Sc2Ni2Si [C2/c], (010) surface, 7.5 Å film
functional: AM05
vacuum work function: 3.03 eV